Simulation summary

| Formula | System | Functional | Result |
|---|---|---|---|
| transition structure for formation of Ti(CH3)I3 and Al(CH3)2I via gas-phase ligand exchange of TiI4 with Al(CH3)3 | step 1 of 2 on the singlet surface | ωB97X-D3(BJ) | Ti–I distance (bond broken in the reaction) 2.57 Å; Mayer bond order of the Ti–I bond broken in the reaction 1.08; Al–C distance (bond broken in the reaction) 1.98 Å; Mayer bond order of the Al–C bond broken in the reaction 0.95; Ti–C distance (bond formed in the reaction) 3.09 Å; Ti-C Mayer bond order (bond formed by the reaction) 0.12 |
| ligand-transfer intermediate in the gas-phase reaction TiI4 + Al(C2H5)3 → Ti(C2H5)I3 + Al(C2H5)2I | in the singlet state, with the new bonds and those yet to be cleaved | ωB97X-D3(BJ) | Ti–I distance (bond broken in the reaction) 2.86 Å; Mayer bond order of the Ti–I bond broken in the reaction 0.64; Al–C distance (bond broken in the reaction) 2.02 Å; Mayer bond order of the Al–C bond broken in the reaction 0.67; Ti–C distance (bond formed in the reaction) 2.46 Å; Ti-C Mayer bond order (bond formed by the reaction) 0.49 |
| protolytic elimination of HI from TiI4 + HCl to form TiClI3 in the gas phase | - | ωB97X-D3(BJ) | r(Ti–I) of the reacting bond in the first reactant 2.49 Å; Mayer bond order (MBO) of the reactive Ti–I bond in the first reactant 1.33; Hirshfeld partial charge on the Ti atom of the first reactant 0.17 e; R_H–Cl (reacting bond in reactant 2) 1.28 Å; Mayer's bond order for the reacting hydrogen-chlorine bond in the second-listed reactant 0.99 |